First-principles data

Calculations on Pd incorporated on the Ag sublattice (Pd_Ag) (next to 10 Ag and 2 As) in Ag₈As (silver arsenide) (space group I4/mmm) (site fraction 1/24) with DFT (PBEsol) yield a substitution energy of -0.41 eV. Calculations on PtPdSi2 (space group P21/m) with r2SCAN meta-GGA yield a volume of 15.0 Å³ per atom. Calculations on the V-Ir-Ni compound V₆IrNi (space group Pm3̄) with r2SCAN meta-GGA yield a lattice constant a of 4.701 Å. With DFT (PBEsol), we obtain for Mn substituting for Fe in FeRhNi6 (space group P4/mmm) (1 in 4) a substitution energy of 0.01 eV. With HSE06 hybrid DFT, we obtain for Li substituting for Bi in Bi2O2Te (space group I4/mmm) (1 in 10) a density of states within about 0.4 eV of the Fermi level of 0.190 states/eV per atom. Calculations on the (010) facet of CdPb₂S₂Se (space group P1) (8.4 Å thick film) with HISS yield an ionization potential of 5.61 eV. Calculations on the (112̄0) facet of GaHgSbTe (space group R3m) (6.6 Å thick film) with DFT (PBEsol) yield an ionization potential of 4.84 eV. With r2SCAN meta-GGA, we obtain for the (101̄0) facet of Ca-Pd-In-Sn compound Ca₂Pd₄InSn (space group P3̄m1) (11.8 Å thick film) a mean distance to the nearest neighbour of 2.746 Å, a distance between the film's outermost nuclei of 10.17 Å and a shortest distance between two atoms of 2.638 Å. Calculations on ScGeNbO₆ (space group P4₂nm) with DFT (PBEsol) yield an elastic constant C13 of 141.0 GPa, an elastic constant C33 of 456.0 GPa, an elastic constant C44 of 90.29 GPa and a Poisson's ratio (Hill average) of 0.291. With r2SCAN meta-GGA, we obtain for Mg3Ir2RhIn3 (space group P-62m) a lattice constant a of 7.657 Å and a lattice constant c of 3.142 Å. Calculations on Si incorporated on the O sublattice (Si_O) in CuO (copper oxide) (space group P4₂/mmc) (site fraction 1/16) with DFT (PBEsol) yield a substitution energy of 2.59 eV. Calculations on FePd9Sn2 (space group P4/mmm) with r2SCAN meta-GGA yield a lattice constant a of 3.968 Å and a lattice constant c of 11.80 Å. With PET-OMat-S (machine-learned potential), we obtain for In incorporated on the Al sublattice (In_Al) (site 2 of 4) in Ba-Ca-Al compound BaCa₃Al₈ (space group Cm) (site fraction 1/24) a substitution energy of -0.01 eV. Calculations on the (101) facet of Ca-Ta-Ir compound CaTaIr (space group P4/nmm) (15.0 Å thick film) with r2SCAN meta-GGA yield a work function of 3.73 eV. With HSE06 hybrid DFT, we obtain for Ta incorporated on the Hf sublattice (Ta_Hf) in Cu₂HfP₂ (copper hafnium phosphide) (space group P3̄m1) (site fraction 1/6) a density of states within about 0.4 eV of the Fermi level of 0.170 states/eV per atom. Calculations on the (110) surface of Pd2NiAu3Sn6 (space group C2/m) (8.1 Å film) with r2SCAN meta-GGA yield a mean distance to the nearest neighbour of 2.655 Å, a distance between the film's outermost nuclei of 7.124 Å and a shortest distance between two atoms of 2.581 Å.